Calculated properties

| Crystal | Symmetry | Functional | Average partial charge on lanthanum by Bader partitioning [e] | Average partial charge on nitrogen by Bader partitioning [e] |
|---|---|---|---|---|
| CaLa₂N | P3̄m1, No. 164 | r2SCAN+rVV10 | 0.97 | -1.87 |